ZrSeTe (Cm, monoclinic), 2D form, 1L | HSEsol (remark: doubtful: this k-mesh is coarse for a metal) | VBM depth below vacuum 5.16 eV
MgZrN2, (001) film, about 11 Å thick ({11-20} on the underlying hexagonal axes), with Ca for the outermost Mg | r2SCAN | VBM depth below vacuum 3.10 eV
GeSb₂Se₄ (R3m, rhombohedral), 2D form, 1L | LAK (remark: doubtful) | VBM depth below vacuum 5.68 eV
CoI2O6 (P21), (100) surface, 10.8 Å film | HSE12 | VBM depth below vacuum 7.43 eV
Zn₅SSe₃Te(11-20) (R3m, rhombohedral), film thickness 4.0 Å | PBEsol | VBM depth below vacuum 5.75 eV
GaAl₃P₃As, (11-20)-oriented film, approximately 10 Å thick, indexed in the ordered unit cell, with Sb on the outermost As sites | PBEsol | VBM depth below vacuum 5.48 eV
SrAuBi(110) (F-43m, cubic), film thickness 12.5 Å | BEEF-vdW | VBM depth below vacuum 3.78 eV
K₂SnBr₄(001) (C2/m, monoclinic), film thickness 15.7 Å | r2SCAN | VBM depth below vacuum 5.34 eV
Al₂Si₂O₇(010) (P2₁/c, monoclinic), film thickness 4.7 Å | HSE06 | VBM depth below vacuum 8.57 eV
YScO₄(010) (Cm, monoclinic), film thickness 5.3 Å | HISS | VBM depth below vacuum 5.48 eV
MgHgI₂(11-20) (R-3m, rhombohedral), film thickness 12.3 Å | r2SCAN | VBM depth below vacuum 5.08 eV
Rb₃AuSn₄(001) (Pmmn, orthorhombic), film thickness 13.1 Å | r2SCAN | VBM depth below vacuum 3.06 eV